| Formula | Space group | Case | Method | Remark | Result |
|---|---|---|---|---|---|
| ferroelectric orthorhombic hafnium oxide | - | defect pair of a substitutional silicon impurity at the hafnium site and a substitutional zirconium impurity at the hafnium site, charge -1, spin 1/2, about C1 symmetry, nucleus: O with 1 Si at 1.68 Å and 2 Hf at 2.17 to 2.22 Å, 1.68 Å from the atom with the most spin | PBEsol on HSE06 geometries | the electron may be partly the host's own | ¹⁷O isotropic hyperfine coupling constant -64.6 MHz; axial component of the ¹⁷O hyperfine tensor, (A∥ − A_iso)/2 -9.87 MHz; Voronoi spin population of the atom 0.065 electrons |
| monoclinic ZrO2 | P21/c | Co on Zr's site, charge -2, spin 3/2, about C1 symmetry, nucleus: O with 2 Zr at 1.97 to 2.09 Å and 1 Co at 2.06 Å, 2.06 Å from the atom with the most spin | r2SCAN on HSE06 geometries | in a test radical the isotropic part was over 25% off the all-electron value | ¹⁷O isotropic hyperfine coupling constant -14.5 MHz; axial component of the ¹⁷O hyperfine tensor, (A∥ − A_iso)/2 -2.65 MHz |
| β-Ga2O3 | C2/m | In on Ga's site next to a vacancy of O, charge +1, spin 1/2, on the Ga site with 4 O at a mean 1.84 Å and the O site with 3 Ga at a mean 1.91 Å, about Cs symmetry, nucleus: O with 2 Ga at 1.82 to 1.92 Å and 1 In at 2.05 Å, 2.05 Å from the atom with the most spin, mean of 2 alike | PBEsol on HSE06 geometries | this charge is never the stable one | ¹⁷O isotropic hyperfine coupling constant -27.6 MHz; axial component of the ¹⁷O hyperfine tensor, (A∥ − A_iso)/2 -10.2 MHz; ¹⁷O quadrupolar coupling constant CQ 6.49 MHz; Voronoi spin population of the atom 0.064 electrons |
| theta-alumina | C2/m | defect pair of a substitutional fluorine impurity at the oxygen site and a vacant oxygen site, charge 0, spin 1/2, on the O site with 3 Al at a mean 1.83 Å and the O site with 3 Al at a mean 1.79 Å, about C1 symmetry, nucleus: O with 3 Al at 1.75 to 1.89 Å, 3.09 Å from the atom with the most spin | HSE06 | - | ¹⁷O isotropic hyperfine coupling constant -37.6 MHz; axial component of the ¹⁷O hyperfine tensor, (A∥ − A_iso)/2 -4.74 MHz; ¹⁷O quadrupolar coupling constant CQ 2.78 MHz; asymmetry parameter of the electric-field-gradient (EFG) tensor 0.33; Voronoi spin population of the atom 0.037 electrons; net s-electron spin within the atom's projector augmented-wave sphere 0.004 electrons |
| ordered Hf0.5Zr0.5O2 | Pc | defect pair of a substitutional yttrium impurity at the zirconium site and a vacant oxygen site, polar orthorhombic phase, Hf and Zr in alternate (001) planes, charge 0, spin 1/2, on the O site with 1 Hf and 2 Zr at a mean 2.11 Å, about C1 symmetry, nucleus: O with 2 Zr at 2.10 to 2.36 Å and 2 Hf at 2.17 to 2.20 Å, 2.2 Å from the atom with the most spin | HSE06 | - | ¹⁷O isotropic hyperfine coupling constant -13.0 MHz; axial component of the ¹⁷O hyperfine tensor, (A∥ − A_iso)/2 -4.71 MHz; Voronoi spin population of the atom 0.073 electrons; net s-electron spin within the atom's projector augmented-wave sphere 0.001 electrons; p-projected spin magnetization within the atom's PAW sphere 0.018 electrons |
| rock-salt magnesium oxide | - | substitutional zirconium impurity at the magnesium site, charge 0, spin 1, about D4h symmetry, nucleus: O with 6 Mg at 2.08 to 2.12 Å, 4.73 Å from the atom with the most spin, mean of 8 alike | r2SCAN on HSE06 geometries | in a test radical the isotropic part was over 25% off the all-electron value | ¹⁷O isotropic hyperfine coupling constant -0.61 MHz; axial component of the ¹⁷O hyperfine tensor, (A∥ − A_iso)/2 -0.14 MHz |